First-principles data

Compound  System  Theory  Remark  Mean Born effective charge of Ti along a [e]  Mean Born effective charge of Ti along b [e]  Mean Born effective charge of Ti along c [e]  Mean Born effective charge of Ta along a [e]  Mean Born effective charge of Ta along b [e]  Mean Born effective charge of Ta along c [e]
Na/Ta co-doped CaTiO3 perovskite (2 Na replacing Ca and 2 Ta replacing Ti per 8 f.u.)  SQS, no configurational averaging, zero stress, space group: P1, pseudocubic axes: a ≤ b ≤ c  PBEsol on r2SCAN+rVV10 geometries  not checked against measurements  6.87  6.81  6.45  7.83  7.78  7.39